Calculated properties

- Sr2ScGe (I4/mmm), (001) surface: r²SCAN surface energy γ 0.34 J m-2
- niobium manganese cobalt silicide (Nb₄Mn₆CoSi) (P-3m1), (20-21)-oriented surface, non-spin-polarized: PBEsol surface energy γ 3.25 J m-2
- As₂PoSe₂ (01-18) surface (R-3m): r2SCAN+D4 surface energy γ 0.32 J m-2
- manganese beryllium arsenide (Mn₂BeAs₂) (P4₂/nmc), (103)-oriented surface: r²SCAN (remark: may be polar) surface energy γ 0.82 J m-2